Mg2Zn3STe4 (R3m), +1.5% biaxial strain in the (11-20) plane, other dimensions held
functional: PBEsol
total energy per atom referenced to zero strain: 4.197 meV/atom
average of the two in-plane principal stresses (tension taken as positive): 1.564 GPa

K2CdSiTe4 (I-42m), +3.6% shear strain between [110] and [001]
functional: PET-MAD-S 1.6 (machine-learned potential)
total energy per atom referenced to zero strain: 1.225 meV/atom
shear stress: 0.344 GPa

Al3B2As5 (Imm2), +3% biaxial strain in the (100) plane
functional: r2SCAN
total energy per atom referenced to zero strain: 23.21 meV/atom
average of the two in-plane principal stresses (tension taken as positive): 6.254 GPa

SnSi2Ge3 (I-4m2), -1% uniaxial strain along [001]
functional: PBEsol
total energy per atom referenced to zero strain: 0.654 meV/atom
applied uniaxial stress (σ > 0 for tension): -0.877 GPa

chalcopyrite ZnGeSb2, +3% biaxial strain in the (001) plane
functional: PET-OMAD-S (machine-learned potential)
total energy per atom referenced to zero strain: 10.92 meV/atom
average of the two in-plane principal stresses (tension taken as positive): 2.025 GPa

L21 Fe2GaV, -2.25% biaxial strain in the (001) plane, other dimensions held
functional: HSE06
total energy per atom referenced to zero strain: 22.86 meV/atom
average of the two in-plane principal stresses (tension taken as positive): -15.28 GPa

Cu5In (C2/m), -3% biaxial strain in the (001) plane
functional: PBEsol
remark: doubtful: two programs disagree under PBEsol
total energy per atom referenced to zero strain: 20.38 meV/atom

LaAuSn (P6_3mc), -2% biaxial strain in the (0001) plane
functional: r2SCAN
total energy per atom referenced to zero strain: 9.274 meV/atom
average of the two in-plane principal stresses (tension taken as positive): -2.719 GPa

body-centered cubic Ta, -1.5% biaxial strain in the (111) plane
functional: PET-OMAD-S (machine-learned potential)
total energy per atom referenced to zero strain: 3.160 meV/atom
average of the two in-plane principal stresses (tension taken as positive): -2.017 GPa

ZnSnP2 (P-4m2), +0.8% biaxial strain in the (001) plane
functional: r2SCAN
total energy per atom referenced to zero strain: 1.014 meV/atom
average of the two in-plane principal stresses (tension taken as positive): 0.937 GPa

ordered CuIn0.5Ga0.5SeTe (C2), +1.5% biaxial strain in the (001) plane
functional: r2SCAN
total energy per atom referenced to zero strain: 3.830 meV/atom
average of the two in-plane principal stresses (tension taken as positive): 1.555 GPa

Sn2Si7C (R3m), +1.5% biaxial strain in the (0001) plane
functional: GFN1-xTB (tight binding)
total energy per atom referenced to zero strain: 4.614 meV/atom
average of the two in-plane principal stresses (tension taken as positive): 2.355 GPa

ZnGeN2 (R-3m), -1% biaxial strain in the (10-10) plane
functional: PBEsol
total energy per atom referenced to zero strain: 3.243 meV/atom
average of the two in-plane principal stresses (tension taken as positive): -4.822 GPa

In4P2AsSb (P3m1), -3% biaxial strain in the (0001) plane
functional: GFN1-xTB (tight binding)
total energy per atom referenced to zero strain: 15.18 meV/atom
average of the two in-plane principal stresses (tension taken as positive): -2.816 GPa

ZnTe (P6_422), +1.2% biaxial strain in the (11-20) plane
functional: LDA
total energy per atom referenced to zero strain: 2.424 meV/atom
average of the two in-plane principal stresses (tension taken as positive): 1.318 GPa

BaPt2As (I-42d), -1% uniaxial strain along [110]
functional: r2SCAN+SOC
total energy per atom referenced to zero strain: 0.302 meV/atom
applied uniaxial stress (σ > 0 for tension): -0.354 GPa

Cs2MgH4 (I4/mmm), +0.8% uniaxial strain along [100]
functional: LDA
total energy per atom referenced to zero strain: 0.100 meV/atom
applied uniaxial stress (σ > 0 for tension): 0.308 GPa

In5AlAs2Sb4 (P3m1), +2% biaxial strain in the (0001) plane
functional: r2SCAN
total energy per atom referenced to zero strain: 7.722 meV/atom
average of the two in-plane principal stresses (tension taken as positive): 1.877 GPa

B2PSb (P-4m2), +3.38% shear strain between [110] and [001]
functional: PET-MAD-S 1.6 (machine-learned potential)
total energy per atom referenced to zero strain: 7.020 meV/atom
shear stress: 4.510 GPa

half-Heusler NbIrGe (F-43m), +3% uniaxial strain along [111], other dimensions held
functional: PET-OMat-S (machine-learned potential)
total energy per atom referenced to zero strain: 14.76 meV/atom
applied uniaxial stress (σ > 0 for tension): 8.377 GPa

zinc-blende Si0.5Ge0.5 (F-43m), +2.25% uniaxial strain along [110]
functional: mBEEF
total energy per atom referenced to zero strain: 4.113 meV/atom
applied uniaxial stress (σ > 0 for tension): 3.041 GPa

ordered Cd0.25Zn0.75Se0.75Te0.25 (Pmm2), -1.2% uniaxial strain along [010]
functional: Stillinger-Weber (force field)
total energy per atom referenced to zero strain: 1.067 meV/atom
applied uniaxial stress (σ > 0 for tension): -1.129 GPa

YSc2InN4 (Pmmm), +2.25% biaxial strain in the (010) plane, other dimensions held
functional: TM
total energy per atom referenced to zero strain: 15.82 meV/atom
average of the two in-plane principal stresses (tension taken as positive): 8.929 GPa

CdCN2 (I-42d), -1.5% biaxial strain in the (100) plane
functional: PBEsol
total energy per atom referenced to zero strain: 1.437 meV/atom
average of the two in-plane principal stresses (tension taken as positive): -0.906 GPa

SiO2 (C2), -0.8% biaxial strain in the (010) plane
functional: Tersoff (force field)
total energy per atom referenced to zero strain: 0.779 meV/atom
average of the two in-plane principal stresses (tension taken as positive): -0.966 GPa

CaZn3SeTe3 (R3m), +1.6% biaxial strain in the (0001) plane
functional: LDA
total energy per atom referenced to zero strain: 4.003 meV/atom
average of the two in-plane principal stresses (tension taken as positive): 1.359 GPa

YHOSe (P21/m), -3% biaxial strain in the (001) plane
functional: PBEsol
total energy per atom referenced to zero strain: 12.65 meV/atom
average of the two in-plane principal stresses (tension taken as positive): -4.213 GPa

CdZn4Te5 (P3m1), +1% biaxial strain in the (0001) plane
functional: PET-OMat-S (machine-learned potential)
total energy per atom referenced to zero strain: 1.649 meV/atom
average of the two in-plane principal stresses (tension taken as positive): 0.844 GPa

chalcopyrite ZnGeAs2, -1% uniaxial strain along [100]
functional: SevenNet-0 (machine-learned potential)
total energy per atom referenced to zero strain: 0.236 meV/atom
applied uniaxial stress (σ > 0 for tension): -0.323 GPa

ordered MgSe0.5Te0.5 (R-3m), +1% uniaxial strain along [1-100]
functional: LAK
total energy per atom referenced to zero strain: 0.657 meV/atom
applied uniaxial stress (σ > 0 for tension): 0.895 GPa

zinc-blende BeSe (F-43m), +3.38% shear strain between [001] and [110]
functional: r2SCAN
total energy per atom referenced to zero strain: 4.312 meV/atom
shear stress: 2.369 GPa

Sr2CN2F2 (P-3m1), -0.5% uniaxial strain along [1-100]
functional: r2SCAN
total energy per atom referenced to zero strain: 0.091 meV/atom
applied uniaxial stress (σ > 0 for tension): -0.352 GPa